Simulation summary

compound	space group	case	method	remark	LTC at 300 K with the defect modelled solely by its mass difference ΔM [W/mK]
rhombohedral IGZO	#160	Si incorporated on the O sublattice, ordered model, O site with 1×Zn + 3×In coordination, q = +4 e, Si moves off the site into a vacancy-plus-interstitial-like geometry, carrier scattering neglected, 1×10²⁰ defects per cm³, average over directions	PBEsol (partly with r2SCAN force constants) + T-matrix and Boltzmann transport	the same calculation in r2SCAN missed its lab check on dopants that give free carriers; the real, disordered material conducts heat much less well; rough, as an atom is too loosely held to be harmonic	22.7